DFT results

When CrNbN2 (P63/mmc) is calculated with r²SCAN, the formation energy is -1.09 eV per atom.
We ran r²SCAN on CoLuC (P42/mmc, no. 131) and found that its share of sunlight that a flat surface absorbs is 52 %, its plasmonic quality −ε1/ε2 at 633 nm is 0.00, its reflectance at 633 nm is 51 % and its transmittance of daylight through a film 10 nm thick is 29 %.
When Li3CuMnO5 (C2/m) is calculated with r2SCAN+U, the net magnetic moment is 0.00 μB per atom.
When ZnPd3Ca2 (R-3m, no. 166) is calculated with GGA-PBEsol, the density is 7.07 g/cm³ and the states at Fermi level is 0.31 per eV per atom.